substitutional nitrogen impurity (N_O) in low-density (5.53 g cm⁻³) amorphous InGaZnO4, site: O, original bonds: O–Ga 1.81 Å, O–Ga 1.90 Å, O–In 2.14 Å by r2SCAN (remark: a learned potential made the glass; not checked against measurements, and a related check on crystals missed; the RPA puts such levels lower in energy; one site in one model) -> transition level below conduction band (+1/-1) 0.80 eV
N occupying the oxygen site in amorphous 1:3:2 In-Ga-Zn oxide, O site, original bond lengths 1.89 Å (Ga) and 1.99, 1.99, 2.00 Å (Zn) by r2SCAN (remark: a learned potential made the glass; not checked against measurements, and a related check on crystals missed; a single hole may be bound too weakly; one site in one model) -> transition level below conduction band (+1/0) 0.67 eV, transition level below conduction band (0/-1) 0.80 eV, transition level above valence band (+1/0) 0.92 eV, transition level above valence band (0/-1) 0.79 eV
N on O's site in amorphous In-Ga oxide (In:Ga = 1:2), at an O site originally bonded to Ga at 1.88 Å, Ga at 1.94 Å, Ga at 2.03 Å, Ga at 2.07 Å by DD-PBE0 (remark: a learned potential made the glass; not checked against measurements, and a related check on crystals missed; one site in one model) -> transition level below conduction band (+1/-1) 1.48 eV, transition level above valence band (+1/-1) 2.60 eV
O interstitial in 2:3:1 (In:Ga:Zn) amorphous In-Ga-Zn oxide, at a site where it rests at charge 0 as a peroxide ion, with O bonded to Ga at 1.93 Å, In at 2.18 Å, In at 2.41 Å, and O bonded to Ga at 2.04 Å, Ga at 2.25 Å by DD-PBE0 (remark: a learned potential made the glass; not checked against measurements, and a related check on crystals missed; one site in one model) -> transition level below conduction band (0/-2) 1.62 eV, transition level above valence band (0/-2) 2.12 eV